Computed values

formula & method & remark & n-SBH [eV] & p-SBH [eV] \\
\hline
Ge(001)/Lu₃Si₅ interface & r²SCAN with HSE06 band edges & - & 0.19 & 0.46 \\
cubic TiN(100)/cubic Tl₂PtCl₆(100) contact & r²SCAN+rVV10 with HSE06 band edges & this method failed a lab check: a barrier's change between two metals on one substrate & 0.48 & 2.08 \\
cubic Fe(110)/6H SiC(0001)B contact & r²SCAN+rVV10 with HSE06 band edges & this method failed a lab check: a barrier's change between two metals on one substrate & 0.94 & 1.98 \\
diamond(110)/TaN interface & r²SCAN with HSE06 band edges & this method failed its lab check & 4.03 & 1.27 \\
AlGaN₂(000-1)/Pd₂Si interface & r²SCAN with HSE06 band edges & this method failed its lab check & 2.81 & 1.37 \\
rhombohedral NiS(11-20)/trigonal Te(10-10) contact & r²SCAN+rVV10 with HSE06 band edges & this method failed a lab check: a barrier's change between two metals on one substrate & 0.46 & -0.05 \\
AlGaSb₂(001)/Gd interface & r²SCAN with HSE06 band edges & this method failed a lab check: a barrier's change between two contacts on one III–V crystal; this method failed a lab check: a barrier's change between two nitrides or other such compounds on Si or Ge; 4f levels left out & 0.02 & 0.83 \\
tetragonal Nb₅Se₄(110)/rhombohedral BaSiF₆(10-10) contact & r²SCAN+rVV10 with HSE06 band edges & this method failed a lab check: a barrier's change between two metals on one substrate & 3.07 & 7.25 \\
marcasite-type NiSb₂(010)/orthorhombic CaSc₂O₄(001) contact & r²SCAN+rVV10 with HSE06 band edges & this method failed a lab check: a barrier's change between two metals on one substrate & 2.25 & 2.94 \\
Pnma Pd3B(010) on Cm ScAl3N4(010) [wurtzite (11-20)] & r²SCAN+rVV10 with HSE06 band edges & this method failed a lab check: a barrier's change between two metals on one substrate & 2.84 & 2.20 \\
hexagonal Ti₂InN(0001)/hexagonal Al₅C₃N(0001) contact & r²SCAN+rVV10 with HSE06 band edges & this method failed a lab check: a barrier's change between two metals on one substrate & 0.26 & 2.04 \\
orthorhombic YGe₃(010)/rhombohedral MoS₂(0001) contact & r²SCAN+rVV10 with HSE06 band edges & this method failed a lab check: a barrier's change between two metals on one substrate & 0.44 & 0.97 \\
Ge(110)/MoIr₃ interface & r²SCAN with HSE06 band edges & this method failed its lab check & 0.28 & 0.37 \\
I4/mmm Pt2Si(100) on Pm-3m RbCaF3(100) & r²SCAN+rVV10 with HSE06 band edges & this method failed a lab check: a barrier's change between two metals on one substrate & 4.26 & 4.46 \\
tetragonal Zr₃Ge(110)/Nowotny–Juza LiZnP(110) contact & r²SCAN+rVV10 with HSE06 band edges & this method failed a lab check: a barrier's change between two metals on one substrate & 0.47 & 1.38 \\
6H-SiC(000-1)/CoAl interface & r²SCAN with HSE06 band edges & this method failed its lab check & 0.87 & 2.04 \\